r2SCAN+rVV10 run on hydrogenated amorphous silicon carbonitride (a-SiCN:H, 39 at.% H, Si36N22C28H54 cell), reaction Si-H + H2S → Si-SH + H2 of one molecule with one Si-H bond, at one 1.49 Å bond picked as typical, with the attacked Si bonded to H at 1.49, N at 1.73, N at 1.78 and C at 1.95 Å, and the leaving H to 1 Si, at the transition state (remark: the glass is a bond-switching model) finished: imaginary wavenumber with the rest of the glass held still = 522 cm-1, distance from the attacked Si to the leaving H = 1.82 Å, distance from the attacked Si to the molecule's S = 2.75 Å, distance from the molecule's S to the transferred H = 2.06 Å, distance from the leaving H to the transferred H = 0.84 Å
r2SCAN+rVV10 run on Si40C44H60 model of a-SiC:H at 42 at% H, reaction Si-Si + H2 → Si-H + H-Si of one molecule with one Si-Si bond, at one 2.49 Å bond picked for a low product, with the attacked Si bonded to 3 C and 1 Si, and the leaving Si to 1 H, 2 C and 1 Si at angles of 96°, 107° and 119° to the bond, at the transition state (remark: the glass is a bond-switching model; other bonds change too) finished: imaginary wavenumber with the rest of the glass held still = 1110 cm-1, distance from the attacked Si to the leaving Si = 2.81 Å, distance from the attacked Si to the molecule's attacking H = 1.66 Å, distance from the molecule's attacking H to the transferred H = 1.05 Å, distance from the leaving Si to the transferred H = 1.89 Å
r2SCAN+rVV10 run on amorphous SiBCN with 8% H (modelled as Si28B24N54C8H10), reaction Si-N + HF → Si-F + H-N of one molecule with one Si-N bond, at one 1.83 Å bond picked for a low product, with the attacked Si bonded to 3 N and 1 C, and the leaving N to 1 B and 2 Si at angles of 97° and 127° to the bond, at the transition state (remark: the glass is a bond-switching model) finished: imaginary wavenumber with the rest of the glass held still = 404 cm-1, distance from the attacked Si to the leaving N = 1.97 Å, distance from the attacked Si to the molecule's F = 2.39 Å, distance from the molecule's F to the transferred H = 1.11 Å, distance from the leaving N to the transferred H = 1.38 Å
r2SCAN+rVV10 run on a-Si:H with 10 at.% H (H12Si108 model), reaction Si-Si + HF → Si-F + H-Si of one molecule with one Si-Si bond, at one 2.49 Å bond picked for a low transition state, with the attacked Si bonded to 4 Si, and the leaving Si to 4 Si at angles of 82°, 111° and 132° to the bond, at the transition state (remark: a learned potential made the glass; other bonds change too; the highest of 2 saddles) finished: imaginary wavenumber with the rest of the glass held still = 1006 cm-1, distance from the attacked Si to the leaving Si = 2.73 Å, distance from the attacked Si to the molecule's F = 2.85 Å, distance from the molecule's F to the transferred H = 1.35 Å, distance from the leaving Si to the transferred H = 1.93 Å
r2SCAN+rVV10 run on amorphous SiO2 with one OH group per six Si atoms (Si36O75H6 model), reaction Si-O + H2O → Si-OH + H-O of one molecule with one Si-O bond, at one 1.62 Å bond picked for a low product, with the attacked Si bonded to 4 O, and the leaving O to 2 Si at an angle of 152° to the bond, at the transition state (remark: the glass is a bond-switching model) finished: imaginary wavenumber with the rest of the glass held still = 394 cm-1, distance from the attacked Si to the leaving O = 2.13 Å, distance from the attacked Si to the molecule's O = 1.76 Å, distance from the molecule's O to the transferred H = 1.10 Å, distance from the leaving O to the transferred H = 1.31 Å
r2SCAN+rVV10 run on a-Nb2O5, reaction Nb-O + H2O → Nb-OH + H-O of one molecule with one Nb-O bond, TS structure for a 2.05 Å scissile bond chosen as representative, where the attacked niobium has 7 O ligands and the leaving oxygen binds 2 Nb at 110° to the bond (remark: a learned potential made the glass; other bonds change too; the attacked bond doesn't fully break) finished: imaginary wavenumber with the rest of the glass held still = 985 cm-1, distance from the attacked Nb to the leaving O = 2.09 Å, distance from the attacked Nb to the molecule's O = 2.41 Å, distance from the molecule's O to the transferred H = 1.23 Å, distance from the leaving O to the transferred H = 1.22 Å
r2SCAN+rVV10 run on a-SiOCN containing 11 at.% H (Si40O40N18C10H14 cell), reaction Si-N + H2O → Si-OH + H-N of one molecule with one Si-N bond, at one 1.68 Å bond picked for a low transition state, with the attacked Si bonded to 3 O and 1 N, and the leaving N to 1 H and 2 Si at angles of 118° and 125° to the bond, at the transition state (remark: the glass is a bond-switching model; the attacked bond doesn't fully break) finished: imaginary wavenumber with the rest of the glass held still = 983 cm-1, distance from the attacked Si to the leaving N = 1.83 Å, distance from the attacked Si to the molecule's O = 1.82 Å, distance from the molecule's O to the transferred H = 1.11 Å, distance from the leaving N to the transferred H = 1.46 Å
r2SCAN+rVV10 run on FSG (SiOF) with 7 at.% F (modeled as Si36F8O68), reaction Si-F + HF → Si-F + HF of one molecule with one Si-F bond, at one 1.58 Å bond picked as typical, with the attacked Si bonded to F at 1.58, O at 1.60, O at 1.60 and O at 1.61 Å, and the leaving F to 1 Si, at the transition state (remark: the glass is a bond-switching model) finished: imaginary wavenumber with the rest of the glass held still = 451 cm-1, distance from the attacked Si to the leaving F = 1.89 Å, distance from the attacked Si to the molecule's F = 1.82 Å, distance from the molecule's F to the transferred H = 1.27 Å, distance from the leaving F to the transferred H = 1.09 Å
r2SCAN+rVV10 run on Si22C22O33H66 supercell representing low-k OSG (SiCOH) with one terminal methyl per Si, reaction Si-CH3 + NH3 → Si-NH2 + CH4 of one molecule with one Si-CH3 bond, at one 1.84 Å bond picked for a low product, with the attacked Si bonded to 3 O and 1 C, and the leaving C to 3 H and 1 Si at angles of 110°, 112° and 112° to the bond, at the transition state (remark: the glass is a bond-switching model) finished: imaginary wavenumber with the rest of the glass held still = 1237 cm-1, distance from the attacked Si to the leaving C = 2.32 Å, distance from the attacked Si to the molecule's N = 1.83 Å, distance from the molecule's N to the transferred H = 1.19 Å, distance from the leaving C to the transferred H = 1.53 Å
r2SCAN+rVV10 run on phosphosilicate glass with one P to eight Si (modelled as Si32P4O74), reaction Si-O + H2O → Si-OH + H-O of one molecule with one Si-O bond, at one 1.62 Å bond picked for a low transition state, with the attacked Si bonded to 4 O, and the leaving O to 2 Si at an angle of 132° to the bond, at the transition state (remark: the glass is a bond-switching model) finished: imaginary wavenumber with the rest of the glass held still = 1048 cm-1, distance from the attacked Si to the leaving O = 1.91 Å, distance from the attacked Si to the molecule's O = 1.74 Å, distance from the molecule's O to the transferred H = 1.19 Å, distance from the leaving O to the transferred H = 1.25 Å
r2SCAN+rVV10 run on a-Hf2Si2O5N2, reaction Hf-N + H2O → Hf-OH + H-N of one molecule with one Hf-N bond, at one 2.12 Å bond picked as typical, with the attacked Hf bonded to 3 O and 2 N, and the leaving N to 1 Si and 2 Hf at angles of 99° and 135° to the bond, at the transition state (remark: a learned potential made the glass; the attacked bond doesn't fully break) finished: imaginary wavenumber with the rest of the glass held still = 600 cm-1, distance from the attacked Hf to the leaving N = 2.32 Å, distance from the attacked Hf to the molecule's O = 2.20 Å, distance from the molecule's O to the transferred H = 1.18 Å, distance from the leaving N to the transferred H = 1.29 Å
r2SCAN+rVV10 run on a-Si2N2O, reaction Si-O + HF → Si-F + H-O of one molecule with one Si-O bond, one 1.63 Å bond screened for a low transition-state energy, first shell of attacked Si: 3 O and 1 N, of leaving O: 2 Si at 120° from the bond, results at the TS geometry (remark: a learned potential made the glass; the attacked bond doesn't fully break) finished: imaginary wavenumber with the rest of the glass held still = 437 cm-1, distance from the attacked Si to the leaving O = 1.73 Å, distance from the attacked Si to the molecule's F = 2.07 Å, distance from the molecule's F to the transferred H = 1.08 Å, distance from the leaving O to the transferred H = 1.30 Å
r2SCAN+rVV10 run on a-SiO2, reaction Si-O + CH3OH → Si-OCH3 + H-O of one molecule with one Si-O bond, at the top of the barrier, for one 1.64 Å bond picked for a low TS, first shell of attacked Si: 4 O, of leaving O: 2 Si, angle at that O: 128° (remark: a learned potential made the glass) finished: imaginary wavenumber with the rest of the glass held still = 727 cm-1, distance from the attacked Si to the leaving O = 2.02 Å, distance from the attacked Si to the molecule's O = 1.73 Å, distance from the molecule's O to the transferred H = 1.10 Å, distance from the leaving O to the transferred H = 1.33 Å
r2SCAN+rVV10 run on organosilicate glass (SiCOH) with CH3/Si = 2/3 (Si27C18O45H54 model), reaction Si-CH3 + HCl → Si-Cl + CH4 of one molecule with one Si-CH3 bond, at the transition state for a single 1.83 Å bond selected for its low TS energy, attacked Si coordinated by 3 O and 1 C, leaving C by 3 H and 1 Si at 111°, 111° and 111° to that bond (remark: the glass is a bond-switching model) finished: imaginary wavenumber with the rest of the glass held still = 213 cm-1, distance from the attacked Si to the leaving C = 2.19 Å, distance from the attacked Si to the molecule's Cl = 2.65 Å, distance from the molecule's Cl to the transferred H = 1.88 Å, distance from the leaving C to the transferred H = 1.19 Å
r2SCAN+rVV10 run on organosilicate glass (SiCOH) with CH2 as a quarter of its bridges (modelled as Si32C16O48H32), reaction Si-O + HF → Si-F + H-O of one molecule with one Si-O bond, at one 1.62 Å bond picked for a low transition state, with the attacked Si bonded to 3 O and 1 C, and the leaving O to 2 Si at an angle of 127° to the bond, at the transition state (remark: the glass is a bond-switching model; the attacked bond doesn't fully break) finished: imaginary wavenumber with the rest of the glass held still = 509 cm-1, distance from the attacked Si to the leaving O = 1.73 Å, distance from the attacked Si to the molecule's F = 2.00 Å, distance from the molecule's F to the transferred H = 1.32 Å, distance from the leaving O to the transferred H = 1.09 Å
r2SCAN+rVV10 run on hydrogenated amorphous silicon carbonitride (a-SiCN:H, 21 at.% H, Si46N32C26H28 cell), reaction Si-H + HF → Si-F + H2 of one molecule with one Si-H bond, at one 1.48 Å bond picked for a low product, with the attacked Si bonded to 1 H and 3 N, and the leaving H to 1 Si, at the transition state (remark: the glass is a bond-switching model) finished: imaginary wavenumber with the rest of the glass held still = 748 cm-1, distance from the attacked Si to the leaving H = 1.67 Å, distance from the attacked Si to the molecule's F = 2.07 Å, distance from the molecule's F to the transferred H = 1.18 Å, distance from the leaving H to the transferred H = 0.98 Å
r2SCAN+rVV10 run on hydrogenated amorphous silicon nitride (SiN:H) with 20% H (modelled as Si44N62H26), reaction Si-H + H2 → Si-H + H2 of one molecule with one Si-H bond, at one 1.49 Å bond picked for a low transition state, with the attacked Si bonded to 1 H and 3 N, and the leaving H to 1 Si, at the transition state (remark: the glass is a bond-switching model; other bonds change too) finished: imaginary wavenumber with the rest of the glass held still = 1166 cm-1, distance from the attacked Si to the leaving H = 1.75 Å, distance from the attacked Si to the molecule's attacking H = 1.68 Å, distance from the molecule's attacking H to the transferred H = 1.16 Å, distance from the leaving H to the transferred H = 0.98 Å
r2SCAN+rVV10 run on x = 1.5 composition of a-SiOₓ modeled by Si44O66, reaction Si-Si + HF → Si-F + H-Si of one molecule with one Si-Si bond, at one 2.33 Å bond picked as typical, with the attacked Si bonded to 1 O and 3 Si, and the leaving Si to 3 O and 1 Si at angles of 105°, 110° and 115° to the bond, at the transition state (remark: the glass is a bond-switching model; other bonds change too) finished: imaginary wavenumber with the rest of the glass held still = 927 cm-1, distance from the attacked Si to the leaving Si = 2.62 Å, distance from the attacked Si to the molecule's F = 2.32 Å, distance from the molecule's F to the transferred H = 1.29 Å, distance from the leaving Si to the transferred H = 1.74 Å
r2SCAN+rVV10 run on a-HfSiO4, reaction Hf-O + NH3 → Hf-NH2 + H-O of one molecule with one Hf-O bond, at one 2.11 Å bond picked as typical, with the attacked Hf bonded to 6 O, and the leaving O to 1 Si and 2 Hf at angles of 92° and 135° to the bond, at the transition state (remark: a learned potential made the glass; other bonds change too; the attacked bond doesn't fully break) finished: imaginary wavenumber with the rest of the glass held still = 316 cm-1, distance from the attacked Hf to the leaving O = 2.42 Å, distance from the attacked Hf to the molecule's N = 2.20 Å, distance from the molecule's N to the transferred H = 1.66 Å, distance from the leaving O to the transferred H = 0.98 Å
r2SCAN+rVV10 run on Si28B6P4O75 model of BPSG with three B and two P for every 14 Si, reaction P=O + HF → P(F)-OH of one molecule with one P=O bond, at one 1.45 Å bond picked as typical, with the attacked P bonded to O at 1.45, O at 1.57, O at 1.57 and O at 1.58 Å, and the double bond's O to P at 1.45 Å, the 2nd of 2 such, at the transition state (remark: the glass is a bond-switching model) finished: imaginary wavenumber with the rest of the glass held still = 438 cm-1, distance from the attacked P to the double bond's O = 1.54 Å, distance from the attacked P to the molecule's F = 2.18 Å, distance from the molecule's F to the transferred H = 1.39 Å, distance from the double bond's O to the transferred H = 1.06 Å
r2SCAN+rVV10 run on a-Al2O3, reaction Al-O + H2O → Al-OH + H-O of one molecule with one Al-O bond, at the saddle point for one 1.72 Å bond chosen for a low-lying saddle, Al under attack bound to 4 O, departing O bound to 3 Al at 127° and 148° from the bond (remark: a learned potential made the glass; other bonds change too; the attacked bond doesn't fully break; a higher saddle may lie on the way) finished: imaginary wavenumber with the rest of the glass held still = 48 cm-1, distance from the attacked Al to the leaving O = 1.70 Å, distance from the attacked Al to the molecule's O = 2.50 Å, distance from the molecule's O to the transferred H = 1.29 Å, distance from the leaving O to the transferred H = 1.13 Å
r2SCAN+rVV10 run on amorphous hydrogenated silicon-rich nitride (SiN:H) with 13 atomic percent hydrogen (simulation cell Si52N56H16), reaction Si-N + H2O → Si-OH + H-N of one molecule with one Si-N bond, at one 1.75 Å bond picked for a low transition state, with the attacked Si bonded to 3 N and 1 Si, and the leaving N to 1 H and 2 Si at angles of 109° and 123° to the bond, at the transition state (remark: the glass is a bond-switching model; the attacked bond doesn't fully break) finished: imaginary wavenumber with the rest of the glass held still = 1127 cm-1, distance from the attacked Si to the leaving N = 1.95 Å, distance from the attacked Si to the molecule's O = 1.85 Å, distance from the molecule's O to the transferred H = 1.18 Å, distance from the leaving N to the transferred H = 1.35 Å
r2SCAN+rVV10 run on amorphous organosilicate dielectric (SiCOH) averaging 0.33 methyl groups per silicon atom (simulated as Si30C10O55H30), reaction Si-O + HF → Si-F + H-O of one molecule with one Si-O bond, TS structure for a 1.61 Å scissile bond chosen as representative, where the attacked silicon has 4 O ligands and the leaving oxygen binds 2 Si at 132° to the bond (remark: the glass is a bond-switching model; the highest of 2 saddles) finished: imaginary wavenumber with the rest of the glass held still = 489 cm-1, distance from the attacked Si to the leaving O = 1.76 Å, distance from the attacked Si to the molecule's F = 1.88 Å, distance from the molecule's F to the transferred H = 1.27 Å, distance from the leaving O to the transferred H = 1.12 Å